Computed values

Task: estimate the r2SCAN meta-GGA result for Ni7Sn2GeAs2 (I4/mmm).
Answer: orbital-resolved DOS at EF for Ni 3d (eV⁻¹ per Ni atom) 0.28, orbital-resolved DOS at EF for Sn 5s (eV⁻¹ per Sn atom) 0.075, orbital-resolved DOS at EF for Sn 5p (eV⁻¹ per Sn atom) 0.25, orbital-resolved DOS at EF for Ge 4s (eV⁻¹ per Ge atom) 0.024, orbital-resolved DOS at EF for Ge 4p (eV⁻¹ per Ge atom) 0.15 and orbital-resolved DOS at EF for As 4s (eV⁻¹ per As atom) 0.018